Calculated properties

According to HSE06 hybrid DFT, neutral V_{Sc} (12-fold site) in Y2Sc2O (P4/mmm, No. 123) (30 atoms per supercell) has an average DOS within approximately ±0.4 eV of the Fermi level of 0.822 states/eV per atom.

According to r2SCAN meta-GGA, Ta_{Nb} in NbMo5 (C2/m, No. 12) (substituted fraction x = 1/6) has an average DOS within approximately ±0.4 eV of the Fermi level of 0.540 states/eV per atom.

At the DFT (PBEsol) level, neutral La_{Ga} in La2Cu3Ga (Fmmm, No. 69) (36 atoms per supercell) shows an average DOS within approximately ±0.4 eV of the Fermi level of 0.822 states/eV per atom.

At the DFT (PBEsol) level, neutral P_{i} in Ta2BP (P63/mmc, No. 194) (32 atoms per supercell) shows an average DOS within approximately ±0.4 eV of the Fermi level of 0.292 states/eV per atom.

According to DFT (PBEsol), Ge_{S} in famatinite Cu3SbS4 (I-42m, No. 121) (substituted fraction x = 1/16) has an average DOS within approximately ±0.4 eV of the Fermi level of 0.359 states/eV per atom.

At the r2SCAN meta-GGA level, HfScAs (Pmm2, No. 25) shows an average DOS within approximately ±0.4 eV of the Fermi level of 0.662 states/eV per atom.

At the DFT (PBEsol) level, Mg_{P} in a sheet of AgP2VS6 (substituted fraction x = 1/4) (remark: not the ground state; doubtful: the moment doesn't fit the electron count, so bands are partly filled on this k-mesh) shows an average DOS within approximately ±0.4 eV of the Fermi level of 0.334 states/eV per atom, a spin polarization near EF of 23.03 %, a total spin moment per cell of 2.329 μB and a largest local magnetic moment (spin contribution) of 1.243 μB.

At the DFT (PBEsol) level, Nb4ZnC2P (Amm2, No. 38) shows an average DOS within approximately ±0.4 eV of the Fermi level of 0.333 states/eV per atom.

According to vdW-DF3-opt1, neutral Rh_{Ca} in Ca2Rh3AlSi4 (P-4m2, No. 115) (30 atoms per supercell) has an average DOS within approximately ±0.4 eV of the Fermi level of 0.468 states/eV per atom.

According to HSE06 hybrid DFT, a neutral Al vacancy (next to 6 Al and 6 Cu) in PtCu3Al3 (R3m) (28-atom cell) has an average DOS within approximately ±0.4 eV of the Fermi level of 0.289 states/eV per atom.

At the r2SCAN+SOC level, Pt_{Ir} in Ru4Ir (R-3m, No. 166) (substituted fraction x = 1/7) shows an average DOS within approximately ±0.4 eV of the Fermi level of 0.975 states/eV per atom.

At the r2SCAN meta-GGA level, Mg4Sc5Au (P4/mmm, No. 123) shows an average DOS within approximately ±0.4 eV of the Fermi level of 0.911 states/eV per atom.

According to r2SCAN meta-GGA, Au5Ag (Amm2, No. 38) has an average DOS within approximately ±0.4 eV of the Fermi level of 0.288 states/eV per atom.

At the HSE12s level, WAl5 (P6322, No. 182) shows an average DOS within approximately ±0.4 eV of the Fermi level of 0.141 states/eV per atom.

At the DFT (PBEsol) level, Co3PtCu4 (P2/m, No. 10) shows an average DOS within approximately ±0.4 eV of the Fermi level of 0.961 states/eV per atom, a spin polarization near EF of -58.76 % and a largest local magnetic moment (spin contribution) of 1.755 μB.

According to DFT-LDA, TiNb5Rh4Cu4Al2 (Fmm2, No. 42) has an average DOS within approximately ±0.4 eV of the Fermi level of 0.739 states/eV per atom.